Simulation summary

monoclinic As2Te3, temperature: 600, bands: hse06, doping: 19
functional: Boltzmann transport in two models of scattering (r²SCAN's bands fitted to HSE06's, with spin-orbit coupling)
two-signed S(600 K): 0.0 μV K⁻¹

Rb5AsS4Br2 (Amm2, No. 38)
functional: r²SCAN+rVV10
magnetic moment: 0.00 μB/atom

Ta5W11 (Pm, No. 6)
functional: linear response in r²SCAN
EPC constant λ calculated with r2SCAN: 0.18

Y5SbTe4 (I4/mmm)
functional: G0W0 from r²SCAN
excited-electron lifetime at 2 eV from one-shot GW: 3.9 fs
G0W0 electron inelastic scattering length at 2 eV: 1.4 nm
G0W0 electron inelastic scattering length at 5 eV: 0.6 nm
G0W0 hole lifetime at 2 eV: 11.3 fs
hole IMFP at 2 eV (G0W0): 5.7 nm

Sc5SbS4 (Immm, No. 71)
functional: r2SCAN meta-GGA
magnetic moment: 0.00 μB/atom

NaSmSe2 (R-3m, No. 166)
functional: DD-r²SCANH
remark: 4f levels left out
lowest direct band-to-band transition energy minus band gap in DD-r2SCANH: 0.88 eV

Nd3NTe3 (Pnma), (101) surface
functional: r2SCAN meta-GGA
surface energy: 0.33 J m-2

Lu2Ge2O7 (C2/m, No. 12)
functional: r2SCAN meta-GGA
magnetic moment: 0.00 μB/atom